Calculated properties

one Co atom on free-standing monolayer 1H-WSe2 with O in place of one Se of the upper face, where it lands from below by r2SCAN+rVV10 (remark: this method missed its lab check) -> h above the central plane of the sheet -2.59 Å
individual Nb atom on a free-standing 1H-WSe2 membrane with a single-atom W vacancy, relaxed adsorption configuration, approached from below by r2SCAN+rVV10 (remark: this method missed its lab check) -> h above the central plane of the sheet -2.46 Å
one indium atom on free-standing monolayer 1H-MoSe2 with oxygen in place of one selenium of the upper face, relaxed adsorption configuration, approached from below by r2SCAN+rVV10 (remark: this method missed its lab check) -> h above the central plane of the sheet -3.89 Å
Ti adatom on monolayer 1H-MoS2 (free-standing, one S vacancy in the upper face) under 6% biaxial tension, in its most strongly bound position by r2SCAN+rVV10 -> h above the central plane of the sheet 1.08 Å, atoms-in-molecules (AIM) charge on Ti 1.24 e, Hirshfeld magnetic moment of Ti 0.00 μ_B, total spin moment M_tot 0 μ_B, nearest-neighbour Ti–S distance 2.49 Å, nearest-neighbour Ti–Mo distance 2.60 Å
Al adatom on monolayer 1H-MoS2 (free-standing, one S vacancy in the upper face) under 2% biaxial tension, relaxed adsorption configuration, approached from below by r2SCAN+rVV10 (remark: this method missed its lab check) -> h above the central plane of the sheet -3.24 Å
single Ni atom on freestanding 1T-HfSe2 monolayer with one Se vacancy in the top Se layer, transition state for permeation through the layer by r2SCAN+rVV10 -> h above the central plane of the sheet 0.51 Å, atoms-in-molecules (AIM) charge on Ni -0.42 e, nearest-neighbour Ni–Hf distance 2.52 Å, deformation energy, E_def, of the 2D sheet 0.24 eV
one K atom on freestanding single-layer h-BN with an isolated N monovacancy, transition state for permeation through the layer by r2SCAN+rVV10 -> h above the central plane of the sheet 0.23 Å, atoms-in-molecules (AIM) charge on K 0.74 e, Hirshfeld magnetic moment of K 0.00 μ_B, total spin moment M_tot 0 μ_B, nearest-neighbour K–N distance 2.21 Å, nearest-neighbour K–B distance 2.47 Å
one W atom on free-standing monolayer 1T-SnS2 with one S vacancy in the upper face, at the transition state for passing through by r2SCAN+rVV10 -> h above the central plane of the sheet -2.28 Å, atoms-in-molecules (AIM) charge on W 1.32 e, Hirshfeld magnetic moment of W 1.99 μ_B, total spin moment M_tot 2 μ_B, nearest-neighbour W–S distance 2.23 Å, deformation energy, E_def, of the 2D sheet 3.80 eV
one Sb atom on free-standing monolayer 1H-MoSe2 with O in place of one Se of the upper face, where it lands from below by r2SCAN+rVV10 (remark: this method missed its lab check) -> h above the central plane of the sheet -4.67 Å
Ir single atom + V_Se(top) in free-standing 1H-WSe2 monolayer, relaxed adsorption configuration, approached from below by r2SCAN+rVV10 (remark: this method missed its lab check) -> h above the central plane of the sheet -2.69 Å
single Rh atom on freestanding 1T-PtSe2 monolayer with one Se vacancy in the top Se layer, adatom arriving from the upper side, at its relaxed position by r2SCAN+rVV10 (remark: this method missed its lab check) -> h above the central plane of the sheet 1.31 Å
Sc single atom + V_Se(top) in free-standing 1H-WSe2 monolayer, relaxed adsorption configuration, approached from below by r2SCAN+rVV10 (remark: this method missed its lab check) -> h above the central plane of the sheet -3.26 Å
one Ta atom on free-standing monolayer 1T-TiS2 with one S vacancy in the upper face, at its deepest site by r2SCAN+rVV10 (remark: the atom pulls one of the sheet's from its place) -> h above the central plane of the sheet 1.30 Å, atoms-in-molecules (AIM) charge on Ta 1.70 e, Hirshfeld magnetic moment of Ta 0.09 μ_B, total spin moment M_tot 5 μ_B, nearest-neighbour Ta–S distance 2.27 Å, nearest-neighbour Ta–Ti distance 2.64 Å
one Hf atom on free-standing monolayer 1T-PtS2 with one S vacancy in the upper face, where it lands from above by r2SCAN+rVV10 (remark: this method missed its lab check) -> h above the central plane of the sheet 1.32 Å
single Al atom on freestanding 1T-ZrS2 monolayer with one S vacancy in the top S layer, transition state for permeation through the layer by r2SCAN+rVV10 -> h above the central plane of the sheet -0.02 Å, atoms-in-molecules (AIM) charge on Al 1.16 e, Hirshfeld magnetic moment of Al 0.00 μ_B, total spin moment M_tot 1 μ_B, nearest-neighbour Al–S distance 2.38 Å, nearest-neighbour Al–Zr distance 2.62 Å
Cr single atom + V_Se(top) in free-standing InSe monolayer, adatom arriving from the upper side, at its relaxed position by r2SCAN+rVV10 (remark: this method missed its lab check) -> h above the central plane of the sheet 2.80 Å
Au single atom + V_Te(top) in free-standing 1H-MoTe2 monolayer, relaxed adsorption configuration, approached from below by r2SCAN+rVV10 (remark: this method missed its lab check) -> h above the central plane of the sheet -3.81 Å
individual Au atom on a free-standing 1H-WSe2 membrane with a single-atom W vacancy, relaxed adsorption configuration, approached from below by r2SCAN+rVV10 (remark: this method missed its lab check) -> h above the central plane of the sheet -0.49 Å
one Zn atom on free-standing monolayer 1T-HfS2 with one S vacancy in the upper face, where it lands from below by r2SCAN+rVV10 (remark: this method missed its lab check) -> h above the central plane of the sheet -4.24 Å
one nickel atom on an unsupported hexagonal BN monolayer with a 21.8° tilt boundary of five- and seven-membered rings, with N-N bonds, transition state for permeation through the layer by r2SCAN+rVV10 -> h above the central plane of the sheet 0.22 Å, atoms-in-molecules (AIM) charge on Ni 0.70 e, Hirshfeld magnetic moment of Ni 0.00 μ_B, total spin moment M_tot 0 μ_B, nearest-neighbour Ni–N distance 1.75 Å, nearest-neighbour Ni–B distance 1.93 Å
single Sn atom on free-standing ML 1H-MoS2 with an in-plane S divacancy, both vacancies in the top face at adjacent sites, relaxed adsorption configuration, approached from below by r2SCAN+rVV10 (remark: this method missed its lab check) -> h above the central plane of the sheet -3.31 Å
one Ta atom on free-standing monolayer 1H-MoSe2 with one Se vacancy in the upper face, at the transition state for passing through by r2SCAN+rVV10 (remark: the path crosses beside the opening) -> h above the central plane of the sheet -3.40 Å, atoms-in-molecules (AIM) charge on Ta 0.80 e, Hirshfeld magnetic moment of Ta 3.00 μ_B, total spin moment M_tot 3 μ_B, nearest-neighbour Ta–Se distance 2.48 Å, deformation energy, E_def, of the 2D sheet 0.20 eV
one Ta atom on free-standing monolayer 1T-ZrS2 with one S vacancy in the upper face, where it lands from above by r2SCAN+rVV10 (remark: this method missed its lab check) -> h above the central plane of the sheet 2.13 Å
single Pd atom on free-standing ML 1H-WSe2 with an in-plane Se divacancy, both vacancies in the top face at adjacent sites, relaxed adsorption configuration, approached from below by r2SCAN+rVV10 (remark: this method missed its lab check) -> h above the central plane of the sheet -2.96 Å
Pb single atom on defective free-standing 1H-WS2 monolayer with a four-atom vacancy (1 W + 3 neighbouring S) cut from the upper side, relaxed adsorption configuration, approached from below by r2SCAN+rVV10 (remark: this method missed its lab check) -> h above the central plane of the sheet -2.81 Å
individual Mo atom on a free-standing 1H-WSe2 membrane with a single-atom W vacancy, in its most strongly bound position by r2SCAN+rVV10 -> h above the central plane of the sheet 0.00 Å, atoms-in-molecules (AIM) charge on Mo 1.06 e, Hirshfeld magnetic moment of Mo 0.00 μ_B, total spin moment M_tot 0 μ_B, nearest-neighbour Mo–Se distance 2.53 Å, nearest-neighbour Mo–W distance 3.30 Å
Na single atom on defective free-standing 1H-WSe2 monolayer with a four-atom vacancy (1 W + 3 neighbouring Se) cut from the upper side, adatom arriving from the upper side, at its relaxed position by r2SCAN+rVV10 (remark: this method missed its lab check) -> h above the central plane of the sheet 2.51 Å
single K atom on freestanding 1T-HfSe2 monolayer with one Se vacancy in the top Se layer, adatom arriving from the upper side, at its relaxed position by r2SCAN+rVV10 (remark: this method missed its lab check) -> h above the central plane of the sheet 3.11 Å
single Ga atom on freestanding 1T-HfSe2 monolayer with one Se vacancy in the top Se layer, adatom arriving from the upper side, at its relaxed position by r2SCAN+rVV10 (remark: this method missed its lab check) -> h above the central plane of the sheet 2.23 Å
one hafnium atom on an unsupported hexagonal BN monolayer with a 21.8° tilt boundary of five- and seven-membered rings, with B-B bonds, in its most strongly bound position by r2SCAN+rVV10 -> h above the central plane of the sheet -1.75 Å, atoms-in-molecules (AIM) charge on Hf 0.91 e, Hirshfeld magnetic moment of Hf 1.67 μ_B, total spin moment M_tot 2 μ_B, nearest-neighbour Hf–B distance 2.31 Å, nearest-neighbour Hf–N distance 2.40 Å
individual Mg atom on a free-standing 1H-WSe2 membrane with a single-atom W vacancy, adatom arriving from the upper side, at its relaxed position by r2SCAN+rVV10 (remark: this method missed its lab check) -> h above the central plane of the sheet 0.00 Å
Ir single atom on defective free-standing 1H-MoS2 monolayer with a four-atom vacancy (1 Mo + 3 neighbouring S) cut from the upper side, adatom arriving from the upper side, at its relaxed position by r2SCAN+rVV10 (remark: this method missed its lab check) -> h above the central plane of the sheet -0.07 Å